First-principles data

According to B3LYP-D4/C-PCM with no outer waters, [Hf(C5H7O2)(OH)(H2O)4]²⁺ in aqueous solution (pentagonal bipyramidal, singlet, ligand bound by 2 carbonyl O; ligand, in any protonation state: acetylacetonate) has an O–H bond length of the H with the most positive partial charge of 0.972 Å, a zero-point energy correction of 583.1 kJ/mol and a hafnium coordination number (CN) of 7.
According to B3LYP-D4/C-PCM with no outer waters, the neutral complex [HfCl(OH)3(H2O)2] in water (distorted octahedral, S = 0) has an O–H bond length of the H with the most positive partial charge of 0.971 Å, a zero-point energy correction of 222.0 kJ/mol and a hafnium coordination number (CN) of 6.
At the B3LYP-D4/C-PCM with no outer waters level, aqueous [Al(C2H4NO2)(OH)(H2O)3]⁺ (octahedral, singlet, ligand bound by 1 amine N and 1 carboxyl O; ligand, in any protonation state: glycinate) shows an O–H bond length of the H with the most positive partial charge of 0.972 Å, a zero-point energy correction of 421.4 kJ/mol and an aluminum coordination number (CN) of 6.
At the B3LYP-D4/C-PCM with no outer waters level, the neutral complex [NbOF3(H2O)2] in water (distorted octahedral, S = 0) shows an O–H bond length of the H with the most positive partial charge of 0.973 Å, a zero-point energy correction of 149.4 kJ/mol and a niobium coordination number (CN) of 6.
According to B3LYP-D4/C-PCM with no outer waters, [Sn(H2O)6]⁴⁺(aq) (S = 0 state in an octahedral environment) has an O–H bond length of the H with the most positive partial charge of 0.980 Å, a zero-point energy correction of 399.6 kJ/mol and a tin coordination number (CN) of 6.
According to B3LYP-D4/C-PCM with no outer waters, the neutral complex [Ti(C5H7O2)(OH)3(H2O)] in water (distorted octahedral, singlet, ligand bound by 2 carbonyl O; ligand, in any protonation state: acetylacetonate) has an O–H bond length of the H with the most positive partial charge of 0.971 Å, a zero-point energy correction of 455.0 kJ/mol and a titanium coordination number (CN) of 6.
At the B3LYP-D4/C-PCM with no outer waters level, the neutral complex [Hf(C2F3O2)(OH)3(H2O)2] in water (distorted octahedral, singlet, ligand bound by 1 carboxyl O; ligand, in any protonation state: trifluoroacetate) shows an O–H bond length of the H with the most positive partial charge of 0.971 Å, a zero-point energy correction of 294.3 kJ/mol and a hafnium coordination number (CN) of 6.
According to B3LYP-D4/C-PCM with no outer waters, aqueous [VO(C6H5O2)(OH)2] (tetrahedral, singlet, ligand bound by 1 phenolic O, protonated at phenolic O; ligand, in any protonation state: catecholate) has an O–H bond length of the H with the most positive partial charge of 0.973 Å, a zero-point energy correction of 336.2 kJ/mol and a vanadium coordination number (CN) of 4.
At the B3LYP-D4/C-PCM with no outer waters level, the monocation [MnF(H2O)5]⁺ in water solution (octahedral structure, 2S + 1 = 6) shows an O–H bond length of the H with the most positive partial charge of 0.971 Å, a zero-point energy correction of 314.8 kJ/mol and a manganese coordination number (CN) of 6.
At the B3LYP-D4/C-PCM with no outer waters level, the neutral complex [CoF2(H2O)4] in water (S = 3/2 state in an octahedral environment) shows an O–H bond length of the H with the most positive partial charge of 0.971 Å, a zero-point energy correction of 261.0 kJ/mol and a cobalt coordination number (CN) of 6.
According to B3LYP-D4/C-PCM with no outer waters, [Pb(C3H4N2)(H2O)4]²⁺ in aqueous solution (roughly square pyramidal, singlet, ligand bound by 1 ring N, protonated at ring N; ligand, in any protonation state: pyrazole) has an O–H bond length of the H with the most positive partial charge of 0.972 Å, a zero-point energy correction of 439.1 kJ/mol and a lead coordination number (CN) of 5.
At the B3LYP-D4/C-PCM with no outer waters level, [Sc(HO2)(H2O)5]²⁺ in aqueous solution (distorted pentagonal bipyramidal, singlet, ligand bound by 1 O and 1 OH, protonated at coordinated O; ligand, in any protonation state: peroxide) shows an O–H bond length of the H with the most positive partial charge of 0.972 Å, a zero-point energy correction of 361.6 kJ/mol and a scandium coordination number (CN) of 7.
According to B3LYP-D4/C-PCM with no outer waters, aqueous [Ag(C2H4NO2)(H2O)3] (distorted seesaw, singlet, ligand bound by 1 amine N; ligand, in any protonation state: glycinate) has an O–H bond length of the H with the most positive partial charge of 0.972 Å, a zero-point energy correction of 369.8 kJ/mol and a silver coordination number (CN) of 4.
According to B3LYP-D4/C-PCM with no outer waters, the neutral complex [WO2(C2HO4)(C2H2O4)(OH)(H2O)] in water (distorted octahedral, singlet, ligand bound by 2 carboxyl O, protonated at carboxyl O ×3; ligand, in any protonation state: oxalate) has an O–H bond length of the H with the most positive partial charge of 0.978 Å, a zero-point energy correction of 348.6 kJ/mol and a tungsten coordination number (CN) of 6.
According to B3LYP-D4/C-PCM with no outer waters, the HfF5(OH)²⁻ ion in water solution (S = 0 state in an octahedral environment) has an O–H bond length of the H with the most positive partial charge of 0.966 Å, a zero-point energy correction of 51.8 kJ/mol and a hafnium coordination number (CN) of 6.
According to B3LYP-D4/C-PCM with no outer waters, the neutral complex [TiBr(OH)3(H2O)2] in water (distorted octahedral, S = 0) has an O–H bond length of the H with the most positive partial charge of 0.972 Å, a zero-point energy correction of 228.1 kJ/mol and a titanium coordination number (CN) of 6.
According to B3LYP-D4/C-PCM with no outer waters, the neutral complex [Cu(C2H4NO2)(OH)(H2O)2] in water (square pyramidal, doublet, ligand bound by 1 amine N and 1 carboxyl O; ligand, in any protonation state: glycinate) has an O–H bond length of the H with the most positive partial charge of 0.972 Å, a zero-point energy correction of 342.6 kJ/mol and a copper coordination number (CN) of 5.
According to B3LYP-D4/C-PCM with no outer waters, the neutral complex [RuO(HO2)2(O2)(H2O)] in water (trigonal bipyramidal, triplet, ligand bound by 3 O, protonated at O ×2; ligand, in any protonation state: peroxide) (remark: a ligand is largely a radical, so the oxidation state is only formal) has an O–H bond length of the H with the most positive partial charge of 0.978 Å, a zero-point energy correction of 180.0 kJ/mol and a ruthenium coordination number (CN) of 5.
At the B3LYP-D4/C-PCM with no outer waters level, the neutral complex [RuO(HO2)(O2)(OH)(H2O)] in water (trigonal bipyramidal, triplet, ligand bound by 2 O, protonated at O; ligand, in any protonation state: peroxide) (remark: a ligand is largely a radical, so the oxidation state is only formal) shows an O–H bond length of the H with the most positive partial charge of 0.974 Å, a zero-point energy correction of 171.7 kJ/mol and a ruthenium coordination number (CN) of 5.
At the B3LYP-D4/C-PCM with no outer waters level, the neutral complex [Ge(C2H3O2)(OH)3(H2O)] in water (trigonal bipyramidal, singlet, ligand bound by 1 carboxyl O; ligand, in any protonation state: acetate) shows an O–H bond length of the H with the most positive partial charge of 0.973 Å, a zero-point energy correction of 310.0 kJ/mol and a germanium coordination number (CN) of 5.
According to B3LYP-D4/C-PCM with no outer waters, the neutral complex [B(C6H5O2)(OH)2] in water (trigonal planar, singlet, ligand bound by 1 phenolic O, protonated at phenolic O; ligand, in any protonation state: catecholate) has an O–H bond length of the H with the most positive partial charge of 0.969 Å, a zero-point energy correction of 348.8 kJ/mol and a boron coordination number (CN) of 3.
At the B3LYP-D4/C-PCM with no outer waters level, the aqueous [VO2(C2O4)(H2O)]⁻ ion (distorted trigonal bipyramidal, singlet, ligand bound by 2 carboxyl O; ligand, in any protonation state: oxalate) shows an O–H bond length of the H with the most positive partial charge of 0.973 Å, a zero-point energy correction of 153.6 kJ/mol and a vanadium coordination number (CN) of 5.
At the B3LYP-D4/C-PCM with no outer waters level, [Ru(C6H5N3)(H2O)5]²⁺ in aqueous solution (octahedral, singlet, ligand bound by 1 ring N, protonated at ring N; ligand, in any protonation state: benzotriazole) shows an O–H bond length of the H with the most positive partial charge of 0.972 Å, a zero-point energy correction of 621.3 kJ/mol and a ruthenium coordination number (CN) of 6.
According to B3LYP-D4/C-PCM with no outer waters, the neutral complex [Cu(CH2N5)(OH)(H2O)3] in water (square pyramidal, doublet, ligand bound by 1 ring N; ligand, in any protonation state: 5-aminotetrazolate) has an O–H bond length of the H with the most positive partial charge of 0.971 Å, a zero-point energy correction of 366.6 kJ/mol and a copper coordination number (CN) of 5.